First-principles data

orthorhombic Cu2SiO3 (Cmc2_1), (100)-plane biaxial strain: +1.6% by rVV10 (remark: doubtful) -> a 9.155 Å
orthorhombic RbBeCl3 (Cmc2_1), uniaxially strained by +0.8% along [001] by DFT-r2SCAN -> a 6.911 Å, length of lattice vector c 5.805 Å, ρ 2.457 g cm⁻³, ⟨dNN⟩ 2.276 Å, shortest bond length from Rb to its first coordination sphere 3.368 Å, distance from rubidium to the furthest atom in its first coordination sphere 3.874 Å
Al2PSb (Pmc21) by DFT-r2SCAN -> a 4.101 Å, b lattice parameter 7.115 Å, length of lattice vector c 6.753 Å, ρ 3.484 g cm⁻³, ⟨dNN⟩ 2.452 Å, shortest bond length from Al to its first coordination sphere 2.379 Å
monoclinic Ca2YAgSe4 (P2/m) by DFT-HSE06 -> a 7.151 Å, b lattice parameter 4.166 Å, length of lattice vector c 7.169 Å, ρ 4.886 g cm⁻³, ⟨dNN⟩ 2.898 Å, lattice parameter β (conventional cell) 109.4 °
monoclinic Co2SbAsS2 (P2_1) by DFT-HSE06 -> a 5.687 Å, b lattice parameter 5.687 Å, length of lattice vector c 5.696 Å, ρ 6.828 g cm⁻³, ⟨dNN⟩ 2.306 Å, lattice parameter β (conventional cell) 90.64 °
rhombohedral GeBi2Te4 (R-3m) by r²SCAN+rVV10 -> a 4.333 Å, length of lattice vector c 41.97 Å, ρ 7.306 g cm⁻³, ⟨dNN⟩ 3.027 Å, shortest bond length from Te to its first coordination sphere 2.997 Å, distance from tellurium to the furthest atom in its first coordination sphere 3.260 Å [measured: a = 4.322 Å (trigonal), density 7.54 g/cm³ (hexagonal)]
Ba2Lu2O5 (Ima2) by DFT-HSE06 -> a 16.54 Å, b lattice parameter 6.326 Å, length of lattice vector c 6.144 Å, ρ 7.280 g cm⁻³, ⟨dNN⟩ 2.251 Å, average distance d_avg from Lu to the 4 nearest atoms 2.153 Å
monoclinic Hf2TiSSe5 (Cm), external pressure of 6 GPa by r²SCAN+D3(BJ) -> a 12.96 Å, b lattice parameter 3.576 Å, length of lattice vector c 8.409 Å, ρ 7.308 g cm⁻³, ⟨dNN⟩ 2.535 Å, shortest bond length from Se to its first coordination sphere 2.521 Å
AgBi3S6 (P-1) by DFT-r2SCAN -> a 4.222 Å, b lattice parameter 6.945 Å, length of lattice vector c 8.789 Å, ρ 6.207 g cm⁻³, ⟨dNN⟩ 2.583 Å
Ge2Si (Imm2) by DFT-PBEsol -> a 3.950 Å, b lattice parameter 11.84 Å, length of lattice vector c 5.577 Å, ρ 4.415 g cm⁻³, ⟨dNN⟩ 2.405 Å, shortest bond length from Ge to its first coordination sphere 2.397 Å
rhombohedral Cd3HgZn3S7 (R3m) by DFT-r2SCAN -> a 3.994 Å, length of lattice vector c 69.55 Å, ρ 4.968 g cm⁻³, ⟨dNN⟩ 2.417 Å
trigonal Ti5NbC3 (P31m) by DFT-r2SCAN -> a 5.308 Å, length of lattice vector c 4.921 Å, ρ 5.093 g cm⁻³, ⟨dNN⟩ 2.121 Å
stannite Cu2HgSiTe4 (I-42m) by DFT-HSE06 -> a 6.156 Å, length of lattice vector c 11.91 Å, ρ 6.373 g cm⁻³, ⟨dNN⟩ 2.591 Å, average distance d_avg from Cu to the 4 nearest atoms 2.593 Å [measured: a = 6.095 Å (tetragonal), density 6.5416 g/cm³ (tetragonal, calculated from X-ray cell)]
tetragonal MgGeBi2 (I-42d) by DFT-r2SCAN -> a 6.618 Å, length of lattice vector c 12.56 Å, ρ 6.214 g cm⁻³, ⟨dNN⟩ 2.786 Å
hexagonal Zr3RhGa5 (P-62m) by DFT-r2SCAN -> a 6.642 Å, length of lattice vector c 4.048 Å, ρ 7.786 g cm⁻³, ⟨dNN⟩ 2.622 Å
tetragonal Zn2GeSiN4 (I-42m), uniaxially strained by -1% along [001] by DFT-r2SCAN -> a 4.326 Å, length of lattice vector c 9.148 Å, ρ 5.577 g cm⁻³, ⟨dNN⟩ 1.838 Å, shortest bond length from Si to its first coordination sphere 1.761 Å, distance from silicon to the furthest atom in its first coordination sphere 1.761 Å